Task: estimate the PBEsol result for Pca2₁ HfO2 with Sc on 12.5% and Mo on 6.25% of the cation sites (stress-free cell, one SQS of composition Hf26Sc4Mo2O64, uniform +P to -P reversal, polar ↔ spacer layers) (remark: not checked against measurements; another path to the same state is lower).
Answer: ferroelectric switching barrier 56.5 meV per formula unit

Q: What does one-shot HSE06 on r2SCAN+rVV10 orbitals and geometries give for a free-standing ZrO2 slab (parent phase: monoclinic P21/c, orientation: (101), cation layers: 8) (3 H2O adsorbed on each surface per 42 Å² cell) (remark: not checked against measurements; sensitive to the arrangement of H)?
A: The ionisation energy minus that of the adsorbate-free film (taken from the bulk valence band edge, mean of both sides) is -0.02 eV.

Task: estimate the DD-PBE0 on HSE06 geometries result for a defect pair of N on the O site and La on the Hf site in monoclinic HfO2 (charge -1, spin 1/2, on the O site with 4 Hf at a mean 2.20 Å, about C1 symmetry, nucleus: O with 3 Hf at 2.05 to 2.15 Å, 2.79 Å from the atom with the most spin) (remark: this charge is never the stable one).
Answer: Fermi contact hyperfine coupling a_iso of ¹⁷O -8.43 MHz, anisotropic ¹⁷O hyperfine coupling constant b (A∥ = a + 2b) -5.67 MHz, ¹⁷O quadrupolar coupling constant CQ -0.67 MHz and local spin population from Voronoi analysis 0.033 electrons

Task: estimate the RPBE on r2SCAN+rVV10 geometries result for an MFM capacitor at V = 0 (film: Pca21 HfO2 (001), both electrodes: Mo (110)) (8 cation layers in the film, Mo (bcc, Im-3m) strained to the film's in-plane lattice, sharp-interface monodomain model, P defined with respect to cubic fluorite) (remark: not checked against measurements).
Answer: electric field across the film thickness (negative when opposing the polarisation) 2.4 MV/cm

Q: What does rev-vdW-DF2 give for cleavage of SiH2Cl2* into SiHCl2* + H* on a NbSi2(10-12) slab terminated by Si and pre-covered by 7.8 CH3 per nm² (lateral cell area: 1.53 nm²) (remark: this method missed its lab check on clean surfaces' barriers; the surface itself rearranges; the layer rearranges into a higher form than its reference, and a lower one may exist; may include a further rebuilding of the surface; the barrier may be far too high, as the top wasn't joined to the reactant; no saddle, as the path falls straight to the products)?
A: The E_max(proposed path) − E(separately adsorbed products) is 1.13 eV.

Q: What does r2SCAN give for an O atom (bonded to 1 In and 3 Zn; 3.58 Å from the defect) at an O vacancy holding one H (charge -1; as H on metal; the missing O was bonded to 2 In and 1 Zn; nearest metals In at 1.8 Å, In at 1.9 Å, Zn at 2.2 Å, Ga at 3.3 Å and Zn at 3.5 Å) in InGaZnO4 quenched into the amorphous state at 3 K ps⁻¹ (remark: not checked against measurements; a learned potential made the glass; it may ionize in a larger cell; metals trap two of the electrons, and in HSE06 such forms are almost never as stable as charge +1; without the cell's charged background, about 0.2 eV higher per unit of positive charge; with the core hole its sign may differ)?
A: The O 1s binding energy shift without final-state effects, relative to the O average in the defect-free film is -0.27 eV and the initial-state ΔBE(O 1s) vs. the same atom without the defect is 0.02 eV.

Q: What does DD-PBE0 + transition-state theory with r2SCAN prefactors give for hydrogen interstitial defect in amorphous In-Ga-Sn oxide of metal composition In:Ga:Sn = 1:1:1 (averaged over sites) (remark: a learned potential made the glass; not checked against measurements)?
A: The log₁₀ Γ (Γ in s⁻¹), minimum-barrier O-to-O proton hop, charge +1, T = 100 °C is 2.9, the log₁₀ Γ (Γ in s⁻¹), minimum-barrier O-to-O proton hop, charge +1, T = 250 °C is 5.8 and the log₁₀ Γ (Γ in s⁻¹), minimum-barrier O-to-O proton hop, charge +1, T = 400 °C is 7.4.

Task: estimate the r2SCAN result for Fe on the Ta site in Aurivillius-phase Ta2Bi2SrO9 (Cmc21, no. 36).
Answer: no. of unpaired electrons for defect charge 0 3, no. of unpaired electrons for defect charge -1 4, no. of unpaired electrons for defect charge -2 5, no. of unpaired electrons for defect charge -3 4, Fe site-projected magnetic moment inside the PAW augmentation sphere, defect charge 0 2.40 μ_B and Fe site-projected magnetic moment inside the PAW augmentation sphere, defect charge -1 3.34 μ_B

Task: estimate the r2SCAN ΔSCF on r2SCAN+rVV10 geometries result for a Cl atom (bonded to Ga; one of 5 alike) of intact adsorbed Ga2Cl6 on SiO2(101) (α-cristobalite, single SiOH: 4.9 nm⁻²) (adsorption density 0.61 nm⁻²) (remark: its lab check passed, but had no case like this; partly dissociated, with a bond stretched by over 18%).
Answer: Cl 2p3/2 core-level binding energy (CLBE, from the surface's pre-adsorption vacuum level, aligned to one measured peak) 205.30 eV

Task: estimate the r2SCAN result for an O vacancy with added F near the interface of SiO2 on the polar faces of GaN (1.2 Å into the amorphous SiO2 from interface 1, the Ga face, (0001), of GaN against SiO2) (remark: one site in one model; not checked against measurements).
Answer: energy of reaction for passivation, with the atomic chemical potential fixed by F2 molecules and EF at the centre of the GaN band gap (negative if energy is released) -5.08 eV and passivation energy using HF, liberating 1/2 H2, negative when exothermic, with EF at gap centre of GaN -2.27 eV

Q: What does PBEsol on r2SCAN geometries give for Fe dissolved in hexagonal tungsten carbide (WC) (P-6m2, no. 187) (Δμi ≤ 0 and vacancy E_f ≥ 0 as the only bounds on the rich limits, no limits from other compounds) (remark: the same calculation in r2SCAN missed its lab check)?
A: The Q (V_W mechanism, equilibrium, W-rich, from the most stable site) is 10.37 eV and the equilibrium Ea for W-vacancy-assisted diffusion from the ground-state site, C-rich is 9.88 eV.

Q: What does r2SCAN+rVV10 give for a surface Ti atom (bonded to 5 N, and to Si of the adsorbate; 0.1 Å below the adsorbate-free surface's top heavy atom) beside reacted SiMeCl3 (split into CH3Cl2Si (on Ti) and Cl (on Ti)) on bare TiN(100) surface (adsorption density 0.86 nm⁻²) (remark: other products may be lower)?
A: The Ti-N bond length (min) is 2.10 angstrom, the Ti-N bond length (max) is 2.15 angstrom and the distance from surface Ti to the bonded Si atom of the adsorbate is 2.63 angstrom.

Task: estimate the B2GP-PLYP-D3(BJ)//ωB97X-D3(BJ) result for gaseous Y(OAc)3 (name: tris(acetato)yttrium) (remark: not checked against measurements).
Answer: ionization energy (adiabatic) 9.85 eV

Task: estimate the RPBE//rev-vdW-DF2 result for CH2 adsorbed on Ir(111) precovered with 2.5 Me-amd per nm² (1.61 nm² cell, Me-amd: N,N'-dimethylacetamidinate) (remark: the same calculation in rev-vdW-DF2 missed its lab check on clean surfaces).
Answer: formation energy relative to CH4(g) and H2(g) 1.18 eV

Q: What does r2SCAN ΔSCF give for a metal with a share of the trapped electrons at interstitial H (charge -1; with two electrons trapped on metals) in amorphous In-Ga-Zn oxide (In:Ga:Zn = 2:1:2) (remark: not checked against measurements; a learned potential made the glass; without the cell's charged background, about 0.2 eV higher per unit of positive charge; most sites may ionize in a larger cell; most sites include a lasting rearrangement of the glass; most sites are probably less stable than at charge +1)?
A: The average Zn 2p binding energy shift for 13 sites occupied by Zn, with respect to the Zn average in the defect-free film is -0.14 eV, the Zn 2p BE shift vs. the defect-free film's Zn mean (lowest of 13 Zn sites) is -0.74 eV and the XPS binding-energy shift of Zn 2p from the zinc average in the defect-free film (highest value among 13 sites where the probed atom is Zn) is 0.27 eV.

Q: What does HSE06 give for interstitial O near the interface of SiO2 on Si0.5Ge0.5(001) strained to Si (0.3 Å deep in the amorphous SiO2 measured from interface #1, number of Si bonds 2 for charge 0 e and 2 for charge -2 e) (remark: one site in one model; a metastable level; its rebonding leaves an atom further out short of a bond; this method missed its lab check)?
A: The trap energy ET − EV for the -1/-2 transition, with respect to the Si0.5Ge0.5 valence band is 0.63 eV, the trap level (-1/-2) below EC of Si0.5Ge0.5 is 0.11 eV, the E(-1/-2) − EV, with EV of amorphous SiO2 is 4.64 eV and the depth of the (-1/-2) defect level below the conduction band edge of amorphous SiO2 is 2.83 eV.

Task: estimate the RPBE on r2SCAN geometries result for a Na interstitial defect in cubic hafnium carbide (HfC) (Fm-3m, no. 225) (remark: not checked against measurements).
Answer: solution energy of Na relative to bulk Na 8.94 eV

Q: What does r2SCAN ΔSCF on r2SCAN+rVV10 geometries give for an N atom (in C4H13N2OSn; bonded to 2 C and Sn, and to In of the surface) of the adsorbed product of the step O-Sn(NMe2)3* + H2O → O-Sn(NMe2)2(OH)* + HNMe2 (earlier: Sn(NMe2)4 binds at O-H and loses NMe2 as HNMe2) on hydroxyl-terminated bixbyite In2O3(111) with 3.4 bridging OH groups per square nanometer (adsorption density 0.56 nm⁻²) (remark: its lab check passed, but had no case like this; the product may have lower forms)?
A: The N 1s core-level binding energy (CLBE, from the surface's pre-adsorption vacuum level, aligned to one measured peak) is 402.57 eV.

Task: estimate the r2SCAN result for heavily selenium-doped AlN (P63mc, 2.78% of the nitrogen replaced, 1.3×10²¹ dopant atoms/cm³) (q = 0 dopants in a periodic supercell, undoped-host r2SCAN lattice parameters, site symmetry Cs, scalar-relativistic) (remark: not checked against measurements).
Answer: VBM energy of the doped crystal relative to the pristine VBM, after alignment at the host cores 0.035 eV, remaining spectral weight at the top of the valence band 88 %, Se contribution to the valence band maximum 8.5 % and exchange splitting of the valence band maximum (minority minus majority spin) 0.012 eV

Task: estimate the r2SCAN ΔSCF on r2SCAN+rVV10 geometries result for a surface O atom (bonded to H and 2 La, and to C of the adsorbate; 0.3 Å above the adsorbate-free surface's top heavy atom) beside intact adsorbed acetic acid on hydroxylated hexagonal La2O3(0001), with 10.0 OH per nm² (coverage 0.83 per nm²) (remark: its lab check passed, but had no case like this; one of several forms of this termination; the surface is metastable, as it has a lower form; the substrate's O line converged slowly; at best metastable, as a reacted form is lower; a bond of the surface opens; a little less sure, as it converged slowly).
Answer: ΔEB(O 1s) relative to the substrate line 4.02 eV and final-state term of ΔEB(O 1s) relative to the substrate peak 1.51 eV

Q: What does r2SCAN give for Ir on the Si site in orthorhombic Si2CN4 (Aea2, no. 41)?
A: The shortest Ir–N separation, defect charge -1 is 2.00 angstrom, the off-center displacement of Ir (charge state -1) is 0.48 angstrom, the shortest Ir–N separation, defect charge -2 is 1.97 angstrom, the off-center displacement of Ir (charge state -2) is 0.79 angstrom, the shortest Ir–N separation, defect charge -3 is 1.93 angstrom and the off-center displacement of Ir (charge state -3) is 0.89 angstrom.

Q: What does CCSD(T)//ωB97X-D3(BJ) give for the gas-phase dissociative ionization e⁻ + Te(SMe)2 → Te(SMe) + SMe⁺ (rearranged) + 2 e⁻ (remark: not checked against measurements)?
A: The thermochemical onset at 0 K is 9.99 eV.

Task: estimate the PBE0-D3(BJ)//ωB97X-D3(BJ) result for the gas-phase ion-pair formation e⁻ + LaPhCl2 → LaPhCl⁺ + Cl⁻ + e⁻ (remark: not checked against measurements).
Answer: thermochemical onset at 0 K 7.01 eV

Q: What does RPBE//r2SCAN+rVV10 give for the reaction SiH2Cl* → SiH2* + Cl* (decomposition of an adsorbed fragment; the group's Cl moves to a surface Si atom that is three or more bonds from its site, and its Si atom bonds to a surface Si atom that is two bonds from its site) at the two atoms of one dimer (Si-SiH2Cl and Si-Cl) on otherwise clean Si(001)-2×1 with an in-plane strain of +3.0% (lateral cell area of 2.51 nm²) (remark: not checked against measurements; a bare dimer is flat rather than buckled in some state; on this stretched face a flat dimer may be lower; the path was followed in a higher electronic state; the reference surface relaxed to a lower form)?
A: The reaction energy ΔE is -0.21 eV.